formula, space group, functional, result
RhSbS, Pca21, r²SCAN, mean atomic volume 18.6 Å³ per atom
Al4Ga2O9, "P-3c1, No. 165", r²SCAN, in-plane electron effective mass m*ab 0.38 m_e; me*[001] 0.40 m_e
ordered Zr0.25Ti0.75Pd3, "P4/mmm, No. 123", r²SCAN, absorptive part of the interband relative permittivity at 3 eV 30; absorptive part of the interband relative permittivity at 5 eV 6.6
C12H10N2PtS2, C2/c, HSE06, calculated minimum direct band gap 1.51 eV; calculated Eg (with SOC) 1.52 eV; calculated SOC-corrected minimum direct gap 1.52 eV
TiLaKS4, "P21/m, No. 11", r2SCAN+rVV10 shifted to the HSE06 gap, index of refraction at 589 nm almost perpendicular to the ab-plane 2.36; nb(589 nm) 2.45; real part of the refractive index at 589 nm with the electric field 3° off the a axis 2.54
CsRb3Tl2Br6, C2/m, r2SCAN+rVV10, number of electrons in occupied 6p states per Tl atom 0.8; number of electrons in occupied 4p states per Br atom 5.7; barycentre of the filled part of the Br 4p band referenced to the valence band edge Ev -1.03 eV
Ca3Al3TaSi2O14, P321, r2SCAN with spin–orbit coupling, SOC-induced valence-band spin splitting 11 meV; spin-orbit-induced spin splitting in the conduction band 1 meV
PbSrS2, "P4/mmm, No. 123", r2SCAN with spin–orbit coupling, r2SCAN band gap with spin-orbit coupling 0.43 eV
CuBiAg2F8, "P-1, No. 2", r²SCAN, mean atomic volume 14.1 Å³ per atom
Sc2Ir3Si, R-3m, r²SCAN, Sc-site Vzz 0.28 ×10²¹ V/m²; quadrupole asymmetry parameter for scandium 0.00; Sc quadrupolar coupling magnitude 1.50 MHz; highest Sc NQR frequency 0.321 MHz; Si-site Vzz -3.15 ×10²¹ V/m²; quadrupole asymmetry parameter for silicon 0.00
ordered Ga1.5Al0.5Br3, "Cmc21, No. 36", r2SCAN+rVV10, hole eff. mass (a direction) 1.9 m_e; c-axis hole effective mass 3.8 m_e; hole effective mass along [010] 12 m_e
CuCeBaS4, "P21/m, No. 11", r²SCAN, calculated band gap 0.00 eV
PbGeP2O8, "C2/m, No. 12", r²SCAN, hole effective mass along [010] 1.2 m_e; effective mass of holes at an angle of 15° to [10−1] 1.4 m_e; effective mass of holes at an angle of 12° to [101] 15 m_e
Zn2Pt5Pd, "Pbam, No. 55", r²SCAN, N(EF) with SOC 0.96 per eV per atom
Sn7Ru3, "Im-3m, No. 229", r²SCAN, number of electrons in occupied 4d states per Ru atom 7.6; mean energy of the filled ruthenium 4d states measured from the Fermi level -1.94 eV; number of electrons in occupied 5s states per Sn atom 1.4; mean energy of the filled tin 5s states measured from the Fermi level -7.15 eV; number of electrons in occupied 5p states per Sn atom 2.4; mean energy of the filled tin 5p states measured from the Fermi level -3.25 eV
ZrMn2Li3Se6, "C2/m, No. 12", r²SCAN, mean atomic volume 20.0 Å³ per atom